Computed values

GePb2Si2C4Sn in P1, +1% axial strain along [001] at fixed cross-section
functional: PBEsol
strain energy: 1.195 meV atom⁻¹
σ_uniaxial (tensile > 0): 2.369 GPa

La2CrMoO8 in C2, +2% [001] uniaxial strain
functional: HSE06
remark: doubtful
strain energy: 1.151 meV atom⁻¹
σ_uniaxial (tensile > 0): 1.509 GPa

V2In in I4/mmm, biaxially strained by -3% in the (001) plane
functional: PET-MAD-S 1.6 (machine-learned potential)
strain energy: 18.13 meV atom⁻¹
mean biaxial stress (tension positive): -6.330 GPa

Zn6TiO8 in Fm-3m, +1.5% axial strain along [111] at fixed cross-section
functional: r2SCAN
strain energy: 1.895 meV atom⁻¹
σ_uniaxial (tensile > 0): 3.865 GPa

rock-salt PbTe in Fm-3m, +2.25% uniaxial strain along [110]
functional: LDA
strain energy: 2.582 meV atom⁻¹
σ_uniaxial (tensile > 0): 1.139 GPa

Rb2Ga2SiGe in P-6m2, +2% biaxial strain in the (0001) plane
functional: MACE-MPA-0 (machine-learned potential)
strain energy: 7.034 meV atom⁻¹
mean biaxial stress (tension positive): 1.763 GPa

Mg4Zn3O7 in I4/mmm, biaxially strained by -3% in the (001) plane
functional: r2SCAN
strain energy: 19.20 meV atom⁻¹
mean biaxial stress (tension positive): -11.53 GPa

GaAl2N3 in P-3m1, +2% [11-20] uniaxial strain
functional: PBEsol
strain energy: 4.795 meV atom⁻¹
σ_uniaxial (tensile > 0): 9.030 GPa

double perovskite NaLa2TaO6, +3% [100] uniaxial strain
functional: PBEsol
strain energy: 5.816 meV atom⁻¹
σ_uniaxial (tensile > 0): 4.578 GPa

Cd3Hg2S5 in R3m, -3% axial strain along [0001] at fixed cross-section
functional: r2SCAN
strain energy: 6.620 meV atom⁻¹
σ_uniaxial (tensile > 0): -2.768 GPa

Cu10InSn in C2/m, -2.4% biaxial (010) strain at constant perpendicular cell length
functional: HSE06
strain energy: 13.09 meV atom⁻¹
mean biaxial stress (tension positive): -6.829 GPa

Mg2NbPd3 in P4/mmm, +1% biaxial strain in the (100) plane
functional: MACE-MPA-0 (machine-learned potential)
strain energy: 1.985 meV atom⁻¹
mean biaxial stress (tension positive): 1.967 GPa

InAl3P2As2 in R3m, biaxially strained by +1% in the (0001) plane
functional: r²SCAN-L
strain energy: 2.039 meV atom⁻¹
mean biaxial stress (tension positive): 1.602 GPa

rocksalt CdS in Fm-3m, biaxially strained by -1% in the (001) plane
functional: r2SCAN
strain energy: 2.319 meV atom⁻¹
mean biaxial stress (tension positive): -1.609 GPa

CoNi2Ga in P4/mmm, -2% uniaxial strain along [001]
functional: HSE06
remark: doubtful
strain energy: 1.104 meV atom⁻¹
σ_uniaxial (tensile > 0): -2.254 GPa

Pb2AlTaO6 in Fm-3m, biaxially strained by -1% in the (001) plane
functional: SevenNet-l3i5 (machine-learned potential)
strain energy: 2.083 meV atom⁻¹
mean biaxial stress (tension positive): -2.729 GPa

WMo2STe3Se2 in Cm, biaxially strained by +1.5% in the (001) plane
functional: r²SCAN+rVV10
strain energy: 5.899 meV atom⁻¹
mean biaxial stress (tension positive): 2.663 GPa

AgAlSe2 in P3m1, -1.5% biaxial (0001) strain at constant perpendicular cell length
functional: r2SCAN
strain energy: 4.965 meV atom⁻¹
mean biaxial stress (tension positive): -2.503 GPa

SiTe2 in Ibam, +1.5% biaxial (001) strain at constant perpendicular cell length
functional: r²SCAN+D3(BJ)
strain energy: 1.130 meV atom⁻¹
mean biaxial stress (tension positive): 0.329 GPa

Ruddlesden-Popper Sr2TiO4, strained +1.5% in shear between [001] and [110]
functional: PBEsol
strain energy: 0.662 meV atom⁻¹
shear stress τ: 1.046 GPa

InGaAl2N4 in R-3m, -3% [0001] uniaxial strain
functional: r2SCAN
strain energy: 15.27 meV atom⁻¹
σ_uniaxial (tensile > 0): -16.55 GPa

TaNO in I4_1md, biaxially strained by +1.5% in the (001) plane
functional: PBEsol
strain energy: 6.836 meV atom⁻¹
mean biaxial stress (tension positive): 5.665 GPa

InAl6N7 in R3m, -0.5% [0001] uniaxial strain
functional: SevenNet-0+D3(BJ) (machine-learned potential)
strain energy: 0.312 meV atom⁻¹
σ_uniaxial (tensile > 0): -1.798 GPa

Ga2PSb in R3m, +2.4% biaxial (0001) strain at constant perpendicular cell length
functional: HSE06
strain energy: 13.58 meV atom⁻¹
mean biaxial stress (tension positive): 3.497 GPa